DFT results

SnSSe (P3m1, no. 156)
functional: PBE+D3(BJ)
calculated smallest direct gap: 1.081 eV

Pd (palladium) (Fm-3m, no. 225), neutral monovacancy (VPd), 27-atom cell, from the pure elements
functional: EAM (force field)
formation energy: 1.49 eV
experiment: Pd (fcc, Fm-3m): vacancy formation energy 1.85 eV

Al2TeSe, Bi substituting for Se in a sheet, 1 in 12
functional: HSE06
remark: doubtful
electron affinity: 4.80 eV

TiTaSi4 (P21/m), (010) surface, 3.6 Å film
functional: LDA
mean distance to the nearest neighbour: 2.436 Å
distance between the film's outermost nuclei: 2.103 Å
shortest distance between two atoms: 2.347 Å